- hexagonal GeO$_{2}$, hydrogen interstitial defect paired with a nitrogen-for-oxygen substitution, defect charge +1, electron spin 1/2, point symmetry ~C1: r2SCAN on HSE06 geometries net spin on all the Ge atoms -0.02 electrons, net spin on all the H atoms 0.04 electrons, net spin on all the N atoms 0.84 electrons, net spin on all the O atoms 0.14 electrons